PBEsol run on NbMoN [P4/nmm] finished: B_0 = 312 GPa
PBEsol run on BeCd4Se4S [I-4] finished: B_0 = 58 GPa
PBEsol run on W4Mo3 [R3m] finished: B_0 = 306 GPa
PET-OMAD-S (machine-learned potential) run on Mg2AlGa3Ge2N8 [Cm] finished: B_0 = 157 GPa
MACE-MPA-0 (machine-learned potential) run on Ti3Co4Ge4 [Immm] finished: B_0 = 178 GPa
SevenNet-l3i5 (machine-learned potential) run on Sr2CaZn9 [C2/m] finished: B_0 = 46 GPa
r2SCAN run on GaAl3As2P2 [Pm] finished: B_0 = 83 GPa
PET-OMAD-S+D3(BJ) (machine-learned potential) run on BeCd4S5 [I-4] finished: B_0 = 70 GPa
PET-OMAD-S (machine-learned potential) run on Hf2Ir [Fd-3m] finished: B_0 = 154 GPa
r2SCAN run on MgHfAs [Fmmm] finished: B_0 = 87 GPa
r2SCAN run on Fe6Co3Pt2Ni [P4mm] (remark: doubtful: it relaxed to a cell whose proportions differ from the given one's by over 8%) finished: B_0 = 200 GPa
rVV10 run on Zr4Se2TeS5 [Cm] finished: B_0 = 34 GPa
SevenNet-l3i5 (machine-learned potential) run on Hf2Ni2GaBi [I-42d] finished: B_0 = 130 GPa
PBEsol run on Hf2NbCN2 [I4mm] finished: B_0 = 284 GPa
r2SCAN run on Ta4RuRh3Ga2Al2 [Imm2] finished: B_0 = 213 GPa
SevenNet-l3i5 (machine-learned potential) run on Ba2SrGaO [P4/mmm] finished: B_0 = 28 GPa
MACE-MPA-0 (machine-learned potential) run on Co2Ni3Cu [P-3m1] finished: B_0 = 186 GPa
PET-MAD-S 1.6+D3(BJ) (machine-learned potential) run on H6SeSBr2 [R3m] (remark: doubtful: it relaxed to a cell whose proportions differ from the given one's by over 8%) finished: B_0 = 15 GPa
PBEsol run on Sc4Ru3Fe [I4/mmm] finished: B_0 = 135 GPa
PET-OMat-S (machine-learned potential) run on YScTe [P4/nmm] finished: B_0 = 69 GPa
PBEsol run on FrAgF5 [C2/m] finished: B_0 = 21 GPa
MACE-MPA-0 (machine-learned potential) run on La3CoBi [I4/mcm] (remark: doubtful) finished: B_0 = 44 GPa
PBEsol run on Y3ScAl2In2N8 [P2/m] finished: B_0 = 189 GPa
PBEsol run on NbVCo2 [P4/mmm] finished: B_0 = 228 GPa
PBEsol run on In6As5Sb [P-4m2] finished: B_0 = 53 GPa
PBEsol run on YLuS2Te [C2] (remark: doubtful: it relaxed to a cell whose proportions differ from the given one's by over 8%) finished: B_0 = 50 GPa
EAM (force field) run on PtAu4Cu5 [P4/mmm] finished: B_0 = 139 GPa
BEEF-vdW run on ordered Si2Se0.25S0.75 [Cm] finished: B_0 = 29 GPa
PBEsol+D3 run on As3Se2SCl3 [R3] finished: B_0 = 40 GPa
EAM (force field) run on Mg2Pd5Au5 [C2/m] finished: B_0 = 144 GPa
PBEsol run on HfNi2Ru4Zn [Amm2] finished: B_0 = 228 GPa
PBEsol run on SrCaZrPbO6 [R3] finished: B_0 = 133 GPa